crystal	case	theory	remark	vacuum level with the adsorbate relative to that of the adsorbate-free surface [eV]
bare (100) face of MgO	intact adsorbed hexafluoroacetylacetone (enol), adsorption density 0.71 nm⁻²	r2SCAN on r2SCAN+rVV10 geometries	at best metastable, as a reacted form is lower; a bond of the surface opens	0.96